DFT results

Task: estimate the rev-vdW-DF2 result for the band of the Si-O stretch of OH bonded to Si (mixed with the motion of the slab's own bonds; 3 modes per cell) at the reacting site after the step O-H* + SiMe3(NMe2) → O-SiMe3* + HNMe2 on α-cristobalite SiO2(101) with 4.9 single silanols per nm² (1.6 nm² cell) (remark: the product may have lower forms).
Answer: average interatomic distance in the bonds that stretch 1.637 Å